Ba4Sb2Te(2 0 -1) surface (space group Cc, no. 9) was studied in r2SCAN+rVV10, where its surface energy equals 0.63 J m⁻².

Within r²SCAN, Ga2Be4Th5Ge2Si3 (space group P-6m2, no. 187) is found to have a ρ of 8.07 g cm⁻³, a ΔE vs. competing phases of 35 meV/atom, an atomization energy per atom of 5.15 eV atom⁻¹ and a DOS at EF of 0.20 per eV per atom.

Sc3V7C8 (space group R-3m) was studied in r²SCAN, where its ρ equals 5.08 g cm⁻³, its ΔE vs. competing phases equals 128 meV/atom, its atomization energy per atom equals 6.41 eV atom⁻¹ and its DOS at EF equals 0.32 per eV per atom.

Within r²SCAN, CaNi2As2 (space group I4/mmm) is found to have a modulus of rigidity of 46 GPa and a Young's modulus of elasticity of 118 GPa.